DFT results

When rhombohedral NaPaN₂ in R3̄m (partner: Mg(0001)) is calculated with r2SCAN+rVV10, the work of adhesion to Mg(0001) by r2SCAN+rVV10 is 0.37 J/m².
When trigonal Ta₆CN₂ in P3̄1m (partner: Mg(0001)) is calculated with r2SCAN+rVV10, the work of adhesion to Mg(0001) by r2SCAN+rVV10 is 3.25 J/m².
We ran r2SCAN+rVV10 on trigonal Ti₄Al₂O in P3̄m1 (partner: Mg(0001), face: (0 0 1)) and found that its work of adhesion to Mg(0001) by r2SCAN+rVV10 is 2.43 J/m².
We ran r2SCAN+rVV10 on trigonal Y₃Co₂Te₂ in P3̄m1 (partner: Mg(0001)) and found that its work of adhesion to Mg(0001) by r2SCAN+rVV10 is 1.41 J/m².
When Y3Si2Te2 in P-6m2 (partner: Mg(0001)) is calculated with r2SCAN+rVV10, the work of adhesion to Mg(0001) by r2SCAN+rVV10 is 1.70 J/m².
We ran r2SCAN+rVV10 on trigonal Sc₂Mg₂N in P3̄m1 and found that its work of adhesion to Mg(0001) by r2SCAN+rVV10 is 2.55 J/m² and its wetting ratio with Mg(0001) by r2SCAN+rVV10 is 1.80.
We ran r2SCAN+rVV10 on Sc3InO in P63/mmc and found that its work of adhesion to Mg(0001) by r2SCAN+rVV10 is 2.00 J/m² and its wetting ratio with Mg(0001) by r2SCAN+rVV10 is 1.41.
When LiHo2Pt3 in C2/m is calculated with r2SCAN+rVV10, the work of adhesion to Mg(0001) by r2SCAN+rVV10 is 1.83 J/m², the energy of the interface with Mg(0001) by r2SCAN+rVV10 is 0.21 J/m² and the wetting ratio with Mg(0001) by r2SCAN+rVV10 is 1.29.